First-principles data

compound	space group	case	method	remark	result
O(2×2)/Ru(0001) surface with hcp-site O at 1/4 ML coverage	-	Cl atom (bonded to Si, and to Ru of the surface) of intact adsorbed Si(nPr)Cl3, surface concentration Γ = 0.99 nm⁻²	r²SCAN on r²SCAN+rVV10 geometries	at best metastable, as a reacted form is lower	ground-state partial charge on Cl from Bader analysis -0.71 e; QTAIM charge of Cl in the presence of the core hole, including the hole's charge -0.10 e; number of electrons gained by the adsorbate on core-hole formation from Bader analysis, which overestimates the charge transfer 0.40
bromine–hafnium neutral-atom pair in isolation	-	spin-polarized (unrestricted), lowest state found	scalar-relativistic LDA	unlike r2SCAN's	net number of unpaired electrons at 1.3 Å 1
Au4Zr	#62	r2SCAN cell and atomic positions, with c > a > b	DFT-PBEsol	-	areal ballistic conductance for transport normal to the (001) plane 0.315 ×10¹⁵ S/m²; areal ballistic conductance for transport normal to the (100) plane 0.329 ×10¹⁵ S/m²; areal ballistic conductance for transport normal to the (010) plane 0.423 ×10¹⁵ S/m²; areal ballistic conductance for transport normal to the (110) plane 0.388 ×10¹⁵ S/m²; areal ballistic conductance for transport normal to the (101) plane 0.325 ×10¹⁵ S/m²; areal ballistic conductance for transport normal to the (011) plane 0.410 ×10¹⁵ S/m²
gas-phase dissociative ionization e⁻ + SiCl(NHMe) → Si(NHMe)⁺ + Cl + 2 e⁻	-	-	PBE0-D3(BJ)//ωB97X-D3(BJ)	not checked against measurements	E_th (thermochemical, 0 K) 11.22 eV
borophosphosilicate glass with three B and two P to 14 Si (modelled as Si28B6P4O75)	-	one H2 molecule, at one cell's lowest site, centred 3.09 Å from the nearest atom of the undisturbed glass, closest contact H to O 2.74 Å, at rest	r²SCAN+rVV10	the glass is a bond-switching model	harmonic vibrational frequency of the guest's highest mode with the glass atoms frozen 4340 1/cm; ω_harm of the guest (2nd highest mode, fixed host) 300 1/cm; guest harm. vib. freq. (3rd highest, glass fixed) 260 1/cm; 4th highest harmonic vibrational wavenumber of the guest in the rigid glass 200 1/cm; 5th highest harmonic vibrational wavenumber of the guest in the rigid glass 130 1/cm
Si(001) 2×1 surface without co-adsorbates	-	reaction SiH3* → SiH2* + H* (decomposition of an adsorbed fragment; the group's H moves to a surface Si atom that is three or more bonds from its site, and its Si atom bonds to a surface Si atom that is two bonds from its site) at the two atoms of one dimer (Ge-SiH3 and Ge-H), slab model with a 2.36 nm² lateral cell	rev-vdW-DF2//r²SCAN+rVV10	r2SCAN+rVV10 missed its lab check on barriers; a bare dimer is flat rather than buckled in some state; a lower path may exist; a spin crossing wasn't calculated	activation energy 0.98 eV; activation energy of the reverse reaction 1.37 eV
gaseous Mo(iPr)F5	-	name: pentafluoro(isopropyl)molybdenum	ωB97M-V without VV10//ωB97X-D3(BJ)	-	magnitude of the dipole moment 3.74 D
tantalum mononitride	#225	randomly placed Al atoms on Ta sites, concentration 12% on the tantalum sublattice, 5.8 per 100 sites overall	DFT-PBEsol	the perfect host distorts too	closest Al···Al contact 2.87 Å; minimum Al–Ta nearest-neighbor distance 3.00 Å; minimum Al–N nearest-neighbor distance 1.94 Å; closest Ta···Ta contact 2.74 Å; minimum Ta–N nearest-neighbor distance 2.10 Å; closest N···N contact 2.70 Å
tetragonal (P42/nmc) Hf0.5Zr0.5O2 co-doped with 12.5 at.% Lu and 12.5 at.% Ta (cation basis)	-	σ = 0, single SQS configuration, Hf12Zr12Lu4Ta4O64	DFT (r2SCAN)	not checked against measurements	calculated band gap (counting any defect levels) 4.18 eV
aqueous Ge–Ge bond scission in the Ge model cluster GeH2(GeH3)–GeH3 by H3PO4	-	3 additional explicit water molecules, 1 M etchant, direct pathway without adduct formation	r²SCAN-D4/SMD//B3LYP-D4	this method missed its lab check; in ωB97M-V/SMD it lies below a neighboring minimum, so is no barrier from that side	Gibbs energy ΔG of transition state 2 (transfer of hydrogen) relative to the infinitely separated reactants at 25 °C 142.0 kJ/mol
bare Mo(110)	-	MoO2Cl2 adsorbed on a full inhibitor layer of acetylacetone (enol) (bound by Hacac → C5H7O2* + ½ H2; 3.3 per nm²), 1.54 nm² cell, gas at 10 Pa	transition-state theory on rev-vdW-DF2//r²SCAN+rVV10	not checked against measurements; the adsorbed precursor is ionized, so this holds only at about one per cell; with estimated vibrations	log10 of the equilibrium fractional coverage of the molecular (non-dissociated) precursor state at 400 °C, ignoring its reactions -8.4
Si(100)-(2×1) with two H per dimer, one on each dimer atom	-	reaction Ru(PhEt)(Et-chd) → Ru(PhEt)* + Et-chd (Ru(PhEt)(Et-chd) = (1-ethyl-1,4-cyclohexadiene)(ethylbenzene)ruthenium), 1.18 nm² of surface per supercell	optB88-vdW//r²SCAN+rVV10	r2SCAN+rVV10 missed its lab check on barriers; a lower path may exist; from a constrained structure, not a true saddle	activation energy E_a referenced to the adsorbed state 0.37 eV; transition-state level, with the zero of energy at the separated reactants -0.49 eV
aqueous Si(OH)3-OSiF3 + HF + H3O⁺ reaction (Si–O cleavage, SiO2 cluster model)	-	3 additional explicit water molecules, 1 M preassociated etchant, associative pathway	B3LYP-D4/C-PCM	this method missed its lab check	free energy rise between the two structures that determine the ωB97M-V barrier (25 °C) 47.1 kJ/mol
gaseous CHClCH	-	-	ωB97M-V//ωB97X-D3(BJ)	not checked against measurements	AIE (cation rearranges) 7.86 eV
amorphous Ga2O3	-	O atom (bonded to 3 Ga; 3.59 Å from the defect) at an O vacancy holding two H (charge 0; as two H on metals; the missing O was bonded to 3 Ga; nearest metals Ga at 1.8 Å, Ga at 1.8 Å, Ga at 2.5 Å, Ga at 3.1 Å and Ga at 3.5 Å)	HSE06 on r²SCAN geometries	such values missed their lab check; a learned potential made the glass	C_Q(¹⁷O) 5.25 MHz
Hf2Si2O5N2 in the amorphous state	-	reaction Si-O + H2O → Si-OH + H-O of one molecule with one Si-O bond, at one 1.62 Å bond picked for a low transition state and for a low product, with the attacked Si bonded to 3 O and 1 N, and the leaving O to 2 Si at an angle of 132° to the bond, before the molecule comes	r²SCAN+rVV10	a learned potential made the glass	q_Bader(attacked Si) 3.21 e; atoms-in-molecules (AIM) net charge of the leaving oxygen -1.64 e